Calculated properties

## La$_{5}$Sb$_{3}$ in P6$_{3}$/mcm, neutral V$_{\mathrm{Sb}}$ center, 32-atom cell, Sb-rich
PBE results
formation enthalpy: 3.89 eV

## HfSSe in R3m, sheet, 3 layers
PBE+D3(BJ) results
remark: doubtful
E$_{vac}$ − E$_{CBM}$: 6.05 eV

## Al7InGa2As4Sb6 in Pm
PET-MAD-S 1.6 (machine-learned potential) results
modulus of rigidity (Hill average): 30.80 GPa
VRH-averaged elastic modulus E: 78.05 GPa
highest Γ-point phonon frequency of the simulation cell: 363.6 cm^-1
enthalpy of mixing ΔH$_{mix}$ from the Cm end members In$_{4}$GaAs$_{2}$Sb$_{3}$ and Al$_{4}$GaAs$_{2}$Sb$_{3}$: 4.238 meV per atom
ν$_{H}$: 0.267
Vickers hardness (empirical model): 4.651 GPa

## WTaSe$_{4}$ in P-6m2, Sb$_{\mathrm{Se}}$ center (next to 3 W), under +0.5% of biaxial strain in the (0001) plane, 1 in 16
PBE+D3(BJ) results
substitutional energy: 1.77 eV

## ordered GaAs$_{0.8}$Sb$_{0.2}$(010) surface in Cm, 4.1 Å film
PET-OMAD-S+D3(BJ) (machine-learned potential) results
E$_{surf}$: 0.77 J/m2

## GeSi$_{2}$C$_{2}$Sn(11-20) surface in P3m1, 7.0 Å film
r²SCAN results
computed energy gap: 0.00 eV

## C15 Cr$_{2}$Nb
PBE results
remark: doubtful
DOS near E$_{F}$ (about ±0.4 eV): 1.031 states/eV per atom

## ordered Al$_{1.5}$Ga$_{0.5}$O$_{3}$ in Cm
PBE results
volume: 10.0 Å3/atom